Within OFR2, Sc<sub>4</sub>GeS<sub>3</sub> (I4/mmm) is found to have a density of states within about 0.2 eV of the Fermi level of 0.384 states/eV per atom.
Within DFT-PBEsol, Zn<sub>6</sub>Cu<sub>6</sub>Mg (P6/mmm) is found to have a lowest optical phonon at the zone centre (negative if imaginary) of 44.51 cm⁻¹.
Within DFT-HSE06, platinum incorporated on the nickel sublattice (Pt<sub>Ni</sub>) (site 1 of 2) in Al<sub>2</sub>Ni<sub>3</sub> (Fdd2) (1 of 18 replaced) (remark: doubtful: it includes the strain energy of another functional's geometry) is found to have a substitution energy of -0.82 eV.
Within DFT-HSE06, the (10-11) surface of Li<sub>2</sub>TeF<sub>6</sub> (P-31m) (t<sub>film</sub> = 9.6 Å) is found to have an electron affinity of 2.58 eV.